DFT results

formula  case  theory  remark  result
amorphous In-Ga mixed oxide with a molar In-to-Ga ratio of 1:5  O atom (bonded to 3 Ga at 1.84 to 1.92 Å), defect-free, quenched sample 6  r2SCAN with semicore states  such values missed their lab check; a learned potential made the glass  ¹⁷O quadrupole coupling C_Q (eQV_zz/h) 6.36 MHz
amorphous Ga2O3  O atom (bonded to 3 Ga; 3.00 Å from the defect) at interstitial H (charge -1; as H on metal; nearest metals Ga at 1.7 Å, Ga at 1.9 Å, Ga at 2.8 Å, Ga at 3.2 Å and Ga at 3.3 Å)  r2SCAN  such values missed their lab check; a learned potential made the glass; usually not the lowest form at this charge  ¹⁷O quadrupole coupling C_Q (eQV_zz/h) 5.84 MHz; electric-field-gradient (EFG) asymmetry η 0.14